DFT results

* Zr3Ru2Cu (P4/mmm): GGA-PBEsol volume 16.9 Å³/atom
* CuHg₂GaSe₃S (#1): GGA-PBEsol volume 24.2 Å³/atom